Calculated properties

At the r2SCAN+rVV10 level, the band of the rock of CH3 bonded to N (mixed with the antisymmetric N-C stretch of CH3 bonded to N; the 3rd highest in wavenumber of 3 such; 6 modes per cell) at the reacting site after the step Ge-O-H* + Hf(NMe2)4 → Ge-O-Hf(NMe2)3* + HNMe2 (earlier: GeCl4 binds at O-H and loses Cl as HCl, then H2O replaces the grafted group's Cl with OH, releasing HCl (three times)) on (101)-oriented alpha-cristobalite SiO2 with 4.9 Q3 Si-OH surface sites per nm² (in-plane cell area of 1.6 nm²) (remark: not checked against measurements; the product may have lower forms) shows an IR intensity per cell with the field normal to the surface of 2.2 km/mol.